Simulation summary

| crystal | system | theory | remark | rate constant at 200 °C expressed as log₁₀(k/s⁻¹) | rate constant at 300 °C expressed as log₁₀(k/s⁻¹) | rate constant at 400 °C expressed as log₁₀(k/s⁻¹) |
|---|---|---|---|---|---|---|
| inward diffusion of C at the Si-terminated (011) facet of MnP-type RhSi | lattice parameters b < a < c, 1.3 C atoms per nm², most stable surface site → most stable site 0–2.15 Å deep | r2SCAN+rVV10 + harmonic transition-state theory on rescaled rev-vdW-DF2 geometries and vibrations | not checked against measurements; a lower route may have been missed | -6.3 | -2.9 | -0.5 |